Simulation summary

A (001) slab of C3 Hf2 Ta1 in I4/mmm, tetragonal (6.9 Å film) was studied in DFT-PBEsol, where its density of states N(E) averaged over approximately EF ± 0.2 eV equals 0.256 states/eV per atom.
Within PBE+D3(BJ), a 2D sheet of ordered HfS0.5Se0.5Te in Pm, monoclinic (1 layer) is found to have a cleaving energy of 0.44 J m⁻².